{"compound": "low-density amorphous InGaZnO4 (5.24 g/cm³)", "system": "O atom (bonded to 2 Ga and 1 Zn; 3.68 Å from the defect) at interstitial H (charge -1; as a hydroxyl; nearest metals Zn at 2.5 Å, In at 2.7 Å, In at 2.7 Å, Zn at 3.1 Å and In at 3.3 Å)", "method": "HSE06 on r2SCAN geometries", "remark": "such values missed their lab check; a learned potential made the glass; it may ionize in a larger cell; metals trap two of the electrons, and in HSE06 such forms are almost never as stable as charge +1; includes a lasting rearrangement of the glass", "¹⁷O C_Q [MHz]": 5.58}